Task: estimate the ωB97M-V/SMD//B3LYP-D4 result for Si–O bond cleavage in the silicon oxynitride cluster model Si(NH2)3-OSiH3 by HF together with H3O⁺ in aqueous solution (associative reaction path, 1 M etchant as a preformed complex, 3 added explicit waters) (remark: this method missed its lab check; the change with temperature is unreliable; probably overstates the barrier, as another protonated group would leave first).
Answer: Gibbs energy barrier at 80 °C (largest rise from the reactants or any minimum reached first, even off the path) 98.5 kJ/mol and log10 of the Eyring rate per bond in s⁻¹ (80 °C, 1 mol/L of preassociated etchant) -1.7

Q: What does rev-vdW-DF2 give for the loss of one Cl atom from adsorbed AlH2Cl to the Al/Ni-terminated NiAl(110) surface, leaving AlH2* and Cl* (remark: this method puts whole depositions too far uphill)?
A: The reaction energy (each species adsorbed separately) is 0.48 eV.

Q: What does HSE06 give for the complex formed by a carbon vacancy defect and a silicon vacancy defect in 3C-silicon carbide (space group No. 216) (3C polytype, charge +1, spin 3/2, about C3v symmetry, nucleus: Si with 4 C at 1.88 to 1.89 Å, 4.61 Å from the atom with the most spin, mean of 3 alike) (remark: a state with opposed spins is lower; not HSE06's ground state; the isotropic part lacks core polarization)?
A: The isotropic ²⁹Si hyperfine coupling a is -2.27 MHz and the axial ²⁹Si hyperfine coupling b (A∥ = a + 2b) is -0.43 MHz.

Q: What does PBEsol ΔSCF on r²SCAN+rVV10 geometries give for a Cl atom (bonded to Al of the surface) of the adsorbed product of the step HfCl4 → HfCl3* + Cl* on clean α-Al2O3(0001) surface (0.73 nm⁻² coverage) (remark: not checked against measurements; the product may have lower forms)?
A: The core-level Cl 2p3/2 binding-energy shift (relative to Cl bonded to Hf in gaseous HfCl4) is -3.39 eV.

Task: estimate the r²SCAN+rVV10 result for MoCl5 adsorbed on a full inhibitor layer of aniline (bound by aniline → C6H6N* + ½ H2; 1.9 per nm²), less one molecule per cell, on clean Ru(0001) surface (A = 1.57 nm² per cell).
Answer: shortest distance from the molecule's Cl to the surface's Ru 2.40 Å, shortest distance from the molecule's Mo to the surface's Ru 2.49 Å, height of the precursor's Mo above the undisturbed layer's top heavy atom 0.0 Å and net Bader charge of the adsorbed molecule -1.26 e

Task: estimate the r²SCAN+rVV10 result for the reaction O-H* + Hf(NMe2)4 → O-Hf(NMe2)3* + HNMe2 (Hf(NMe2)4 = tetrakis(dimethylamido)hafnium) at a full inhibitor layer of iodoethane (bound by EtI → C2H5* + I*; 1.7 per nm²), less one molecule per cell, on amorphous HfO2 with 6.7 OH per nm² (1.19 nm² cell) (remark: one patch of a glass that a learned potential made; other bonds change too).
Answer: reacting H-N distance at the transition state 1.59 Å, reacting Hf-O distance at the transition state 2.36 Å, reacting O-H distance at the transition state 1.05 Å and reacting Hf-N distance at the transition state 2.17 Å

Q: What does LAK on r²SCAN geometries give for an O atom (bonded to 1 In and 2 Ga; 2.89 Å from the defect) at an O vacancy holding two H (charge +2; as one H on metal and a hydroxyl; the missing O was bonded to 1 In, 1 Ga and 1 Zn; nearest metals Ga at 1.8 Å, In at 2.1 Å, Zn at 2.6 Å, Ga at 3.1 Å and Zn at 3.8 Å) in underdense amorphous InGaZnO4 of density 4.75 g/cm³ (remark: such values missed their lab check; a learned potential made the glass)?
A: The quadrupole coupling C_Q of ¹⁷O is 5.07 MHz.

Q: What does PBE0-D3(BJ)/SMD//B3LYP-D4 with no outer waters and a literature proton hydration energy give for the aqueous equilibrium [VO2Cl(OH)]⁻ ⇌ [VO3Cl]²⁻ + H⁺ (remark: the same calculation in ωB97M-V/SMD missed its lab check; the method's mean absolute error on like measurements is 4.1 log units)?
A: The pKa at 25 °C is 13.4.